Simulation summary

[DFT-r2SCAN] monoclinic Sn3MgSr2 in Cm, no. 8: formation energy per atom = -0.56 eV/atom
[DFT-HSE06] tetragonal HgPd2MgSr in I-4m2, no. 119: formation energy per atom = -0.65 eV/atom
[SOGGA] cubic GaIr3C in Pm-3m, no. 221: formation energy per atom = 0.35 eV/atom
[DFT-r2SCAN] trigonal BeMnSeTe in P3m1, no. 156: formation energy per atom = -0.60 eV/atom
[DFT-PBEsol] CaGe2Te3 in Immm: formation energy per atom = -0.56 eV/atom
[PET-MAD-S 1.6 (machine-learned potential)] rhombohedral Au2SbSe in R-3m, no. 166: formation energy per atom = 0.02 eV/atom
[BEEF-vdW] Ga6Se3S2 in R-3m (remark: doubtful: it includes the strain energy of another functional's geometry): formation energy per atom = -0.37 eV/atom
[DFT-HSE06] MgZrPd2 in Cmmm (remark: doubtful: it includes the strain energy of another functional's geometry): formation energy per atom = -0.78 eV/atom
[vdW-DF2] tetragonal FeRuCaP2 in I-4m2, no. 119: formation energy per atom = -0.72 eV/atom
[DFT-PBEsol] hexagonal Ga2PdPtZr2 in P-6m2, no. 187: formation energy per atom = -0.87 eV/atom
[PET-OMat-S (machine-learned potential)] tetragonal NiCo5Al2 in I4/mmm, no. 139: formation energy per atom = -0.22 eV/atom
[MS2] hexagonal InZr4SiC2 in P-6m2, no. 187 (remark: doubtful: it includes the strain energy of another functional's geometry): formation energy per atom = -0.79 eV/atom
[DFT-HSE06] trigonal ordered HgPbS0.5Se1.5 in P3m1, no. 156: formation energy per atom = -0.34 eV/atom
[PET-OMat-S (machine-learned potential)] ZnZr in Pm-3m: formation energy per atom = -0.29 eV/atom
[DFT (LDA)] orthorhombic NiCoHfSi2 in Cccm, no. 66 (remark: doubtful: it includes the strain energy of another functional's geometry): formation energy per atom = -0.83 eV/atom
[WC] tetragonal ordered Cd0.8Zn0.2S in I-4m2, no. 119: formation energy per atom = -0.68 eV/atom
[optB88-vdW] orthorhombic NiMo3W2 in Pmmm, no. 47 (remark: doubtful: it includes the strain energy of another functional's geometry): formation energy per atom = 0.30 eV/atom
[DFT (LDA)] orthorhombic ordered GaSCl0.5I0.5 in Pmm2, no. 25 (remark: doubtful: it includes the strain energy of another functional's geometry): formation energy per atom = -0.80 eV/atom
[DFT-PBEsol] cubic ZnPd3 in Fm-3m, no. 225: formation energy per atom = -0.29 eV/atom
[DFT-PBEsol] trigonal ZnPtPdTe6 in P312, no. 149: formation energy per atom = -0.29 eV/atom
[PBEsol+D3] monoclinic C2H4N2Te2 in P21/c, no. 14 (remark: doubtful: it includes the strain energy of another functional's geometry): formation energy per atom = 0.23 eV/atom
[SevenNet-0 (machine-learned potential)] monoclinic In2Si2O7 in P21/m, no. 11: formation energy per atom = -2.22 eV/atom
[DFT (LDA)] rhombohedral BiTaK2Se6 in R3, no. 146 (remark: doubtful: it includes the strain energy of another functional's geometry): formation energy per atom = -0.56 eV/atom
[PET-MAD-S 1.6 (machine-learned potential)] monoclinic PbRhS in P21/c, no. 14: formation energy per atom = -0.49 eV/atom